First-principles data

According to PET-OMat-S (machine-learned potential), a (0001)-oriented surface of hexagonal Rh₃Ta (P6₃/mmc) (film 8.8 angstroms in thickness) has a surface energy per unit area of 2.13 J m-2.
At the DFT (PBEsol) level, the (001) surface of ScPdGa (Pnma) (15.0 Å film) shows a surface energy per unit area of 1.96 J m-2.
At the DFT (PBEsol) level, a (100)-oriented surface of tetragonal Rh₃Ru (I4/mmm) (film 5.7 angstroms in thickness) shows a surface energy per unit area of 2.99 J m-2.
According to DFT (PBEsol), the (010) surface of MgZn2O3 (Cc) (9.6 Å film) has a surface energy per unit area of 1.22 J m-2.
At the HSE03 level, a (100)-oriented surface of orthorhombic Hg₃STe₂ (Cmc2₁) (film 20.0 angstroms in thickness) (remark: doubtful: it includes the strain energy of another functional's geometry) shows a surface energy per unit area of 0.08 J m-2.
At the DFT (PBEsol) level, the (110) surface of Sr2AuBi (Fm-3m) (13.9 Å film) shows a surface energy per unit area of 0.55 J m-2.
According to WC, a (100)-oriented surface of tetragonal thallium gallium selenide (I4/mcm) (film 4.0 angstroms in thickness) (remark: doubtful: it includes the strain energy of another functional's geometry) has a surface energy per unit area of 0.30 J m-2.
According to SevenNet-l3i5 (machine-learned potential), the (001) surface of Sr2Au (Pnnm) (6.7 Å film) has a surface energy per unit area of 0.25 J m-2.